crystal & space group & functional & remark & result \\
\hline
Ag2 Ba1 Ge1 S2 Se2 & C2, no. 5 & HSE06 & - & theoretical band gap 1.28 eV \\
Ta3O7F & Cmmm & r2SCAN & - & average QTAIM atomic volume of Ta 8.9 Å^3; average QTAIM atomic volume of O 13.5 Å^3; average QTAIM atomic volume of F 12.6 Å^3 \\
Ca3 La1 Zn8 & R3m, no. 160 & r2SCAN & - & CIELAB lightness L* 87; a* (CIELAB colour) 4; colour coordinate b* 3; metric chroma C*ab 4 \\
H8 Mo1 N2 O4 & C2/m, no. 12 & r2SCAN+rVV10 & - & electron DOS mass mde 4.0 m_0; effective conduction band density of states (300 K) 2e+20 per cm³; splitting between the lowest and second-lowest conduction bands 0.02 eV; hole effective mass mh* 7.8 m_0; hole density-of-states effective mass 6.6 m_0; valence-band effective DOS at 300 K 4.3e+20 per cm³ \\
Pu1 Se4 Tl5 & C2/m, no. 12 & HSE06 & - & theoretical band gap 0.72 eV \\
SrAg5Te4 & Immm & r2SCAN+rVV10 & - & average volume per atom 27.5 Å3/atom \\
Fe1 Ge1 Mn2 N1 & P4/mmm, no. 123 & r2SCAN & - & fractional change in magnetic moment per fractional change in volume 0.89; bulk modulus (K) 114 GPa \\
Fe2NiPtN & P4/mmm & r2SCAN & metallic, and in good metals electrons carry most of the heat & bulk/shear modulus ratio 3.21; longitudinal elastic wave velocity (vl) 5.27 km/s; vt 2.47 km/s; average speed of sound 2.78 km/s; Debye temperature θD 369 K; theoretical minimum κL 1.1 W/m-K \\
As4 La3 Pd7 & C2/m, no. 12 & r2SCAN & - & volume-specific absorption cross-section σ_abs/V of a small sphere in H₂O (400–700 nm) 14 μm²/μm³; volume-specific absorption cross-section σ_abs/V of a small sphere in H₂O (700–1350 nm) 5.7 μm²/μm³ \\
Ga1 Pd6 Sb1 & P4/mmm, no. 123 & HSE06 & - & theoretical band gap 0.00 eV \\
Co2 Cu1 Ni4 & R3̄m, no. 166 & r2SCAN & - & reflectance at 450 nm 63 %; reflectance at 550 nm 64 %; reflectance at 633 nm 68 %; reflectance at 650 nm 69 % \\
Ba1 Ca2 Zn3 & P4/mmm, no. 123 & r2SCAN & - & Fermi-level DOS projected onto Ba 5d orbitals (per eV per Ba atom) 0.90; Fermi-level DOS projected onto Ca 3d orbitals (per eV per Ca atom) 0.64; Fermi-level DOS projected onto Zn 3d orbitals (per eV per Zn atom) 0.005 \\
Ti2Ni2Ga & Immm & r2SCAN & - & imaginary part of the dielectric constant due to interband transitions at 0.5 eV 54; imaginary part of the dielectric constant due to interband transitions at 0.75 eV 52; imaginary part of the dielectric constant due to interband transitions at 1 eV 36; imaginary part of the dielectric constant due to interband transitions at 1.25 eV 26; imaginary part of the dielectric constant due to interband transitions at 1.5 eV 25; imaginary part of the dielectric constant due to interband transitions at 2 eV 22 \\
Hg1 Ir1 O8 P2 & C2/m, no. 12 & r2SCAN & - & net magnetization 0.075 T; spin polarisation at the Fermi level -99 % \\
H1 I1 Rb1 & C2/m, no. 12 & r2SCAN+rVV10 & - & theoretical lowest direct bandgap 4.72 eV; theoretical Eg (with SOC) 4.49 eV \\
Br3 Fr1 Ni1 & P6₃/mmc, no. 194 & r2SCAN+U+rVV10 & - & Bader partial charge averaged over Fr sites 0.87 e; Bader partial charge averaged over Ni sites 1.02 e; Bader partial charge averaged over Br sites -0.63 e \\